Simulation summary

hybrid DFT (HSE06) predicts that Si-site Mn in 4H-SiC [P63mc, #186] (4H polytype, charge -2, spin 5/2, on the hexagonal site of Si, about C3v symmetry, nucleus: Si with 4 C at 1.82 to 1.90 Å, 3.08 Å from the atom with the most spin, mean of 3 alike) has a net spin on the atom (in its Voronoi cell) of 0.019 electrons, a net s spin on the atom (in its PAW sphere) of 0.003 electrons, a net p spin on the atom (in its PAW sphere) of 0.005 electrons and a net d spin on the atom (in its PAW sphere) of 0.003 electrons. hybrid DFT (HSE06) gives a substitutional In impurity complexed with a substitutional In impurity in Si-I (charge -1, spin 1/2, about D3d symmetry, nucleus: Si with 3 Si at 2.33 to 2.34 Å and 1 In at 2.51 Å, 2.51 Å from the atom with the most spin, mean of 6 alike) a net spin on the atom (in its Voronoi cell) of 0.030 electrons, a net s spin on the atom (in its PAW sphere) of 0.001 electrons, a net p spin on the atom (in its PAW sphere) of 0.008 electrons and a net d spin on the atom (in its PAW sphere) of 0.002 electrons. DD-PBE0 on HSE06 geometries gives Fe on Si's site in α-quartz SiO2 [P3221] (charge 0, spin 2, about C2 symmetry, nucleus: Fe with 4 O at 1.74 to 1.76 Å, part of the defect and with the most spin) a net spin on the atom (in its Voronoi cell) of 3.700 electrons. DD-PBE0 on HSE06 geometries gives Si-site Y in β-Si3N4 (charge -2, spin 1/2, about Cs symmetry, nucleus: Si with 4 N at 1.71 to 1.74 Å, 4.63 Å from the atom with the most spin) (remark: this charge is never the stable one) a net spin on the atom (in its Voronoi cell) of 0.027 electrons. PBEsol on HSE06 geometries gives an oxygen divacancy in sinoite (Si2N2O) (charge -1, spin 1/2, about Cs symmetry, nucleus: Si with 1 O at 1.64 Å and 3 N at 1.72 to 1.74 Å, 3.07 Å from the atom with the most spin, mean of 2 alike) a net spin on the atom (in its Voronoi cell) of 0.003 electrons. hybrid DFT (HSE06) predicts that O-site F complexed with a H interstitial defect in baddeleyite-type HfO2 (charge -1, spin 1/2, on the O site with 3 Hf at a mean 2.08 Å, about C1 symmetry, nucleus: Hf with 7 O at 2.05 to 2.26 Å, 3.41 Å from the atom with the most spin) (remark: this charge is never the stable one) has a net spin on the atom (in its Voronoi cell) of 0.015 electrons, a net s spin on the atom (in its PAW sphere) of 0.001 electrons and a net d spin on the atom (in its PAW sphere) of 0.014 electrons. r2SCAN on HSE06 geometries gives a C self-interstitial complexed with a C self-interstitial in cubic diamond (C) (charge +1, spin 1/2, about C2h symmetry, nucleus: C with 4 C at 1.48 to 1.55 Å, 2.43 Å from the atom with the most spin, mean of 4 alike) a net spin on the atom (in its Voronoi cell) of 0.009 electrons. r2SCAN on HSE06 geometries gives a vacant Zr site in zircon (ZrSiO4) (charge -3, spin 1/2, about Cs symmetry, nucleus: Si with 4 O at 1.58 to 1.66 Å, 3.24 Å from the atom with the most spin) (remark: this charge is never the stable one; the state is in doubt) a net spin on the atom (in its Voronoi cell) of -0.001 electrons. hybrid DFT (HSE06) gives a vacant Ga site in zincblende GaP [F-43m, #216] (charge -2, spin 1/2, about C3v symmetry, nucleus: Ga with 4 P at 2.36 to 2.37 Å, 4.5 Å from the atom with the most spin, mean of 3 alike) a net spin on the atom (in its Voronoi cell) of -0.001 electrons, a net s spin on the atom (in its PAW sphere) of -0.001 electrons, a net p spin on the atom (in its PAW sphere) of -0.002 electrons and a net d spin on the atom (in its PAW sphere) of 0.001 electrons. r2SCAN on HSE06 geometries predicts that Hf-site Ti in monoclinic HfZrO4 [Pc, #7] (polar orthorhombic phase, Hf and Zr in alternate (001) planes, charge -2, spin 1, about C1 symmetry, nucleus: Ti with 7 O at 2.15 to 2.41 Å, part of the defect and with the most spin) has a net spin on the atom (in its Voronoi cell) of 1.532 electrons. r2SCAN on HSE06 geometries gives O-site F in zircon-type HfSiO4 (charge 0, spin 1/2, about Cs symmetry, nucleus: O with 1 Si at 1.62 Å and 2 Hf at 2.10 to 2.30 Å, 1.62 Å from the atom with the most spin, mean of 2 alike) (remark: this charge is never the stable one) a net spin on the atom (in its Voronoi cell) of 0.051 electrons. hybrid DFT (HSE06) predicts that interstitial Si in zinc-blende SiGe [F-43m] (an ordered alloy, charge -1, spin 1/2, about C1 symmetry, nucleus: Si with 1 Si at 2.37 Å and 3 Ge at 2.41 to 2.42 Å, 2.92 Å from the atom with the most spin) (remark: the state is in doubt; probably depends on the cell's size) has a net spin on the atom (in its Voronoi cell) of 0.039 electrons, a net s spin on the atom (in its PAW sphere) of 0.013 electrons, a net p spin on the atom (in its PAW sphere) of 0.008 electrons and a net d spin on the atom (in its PAW sphere) of 0.001 electrons.